Calculated properties

At the r2SCAN meta-GGA level, an In atom (bonded to 5 O; 3.79 Å from the defect) at interstitial H (charge -1; as H on metal; nearest metals Ga at 1.6 Å, In at 2.6 Å, Zn at 2.7 Å, In at 3.4 Å and Ga at 3.6 Å) in underdense amorphous InGaZnO<sub>4</sub> of density 4.75 g/cm³ (remark: not checked against measurements; a learned potential made the glass; usually not the lowest form at this charge; without the cell's charged background, about 0.2 eV higher per unit of positive charge; with the core hole its sign may differ) shows an initial-state In 1s binding-energy shift (relative to its element's mean in the defect-free film) of 0.07 eV and an initial-state In 1s binding-energy shift (relative to the same atom without the defect) of -0.18 eV.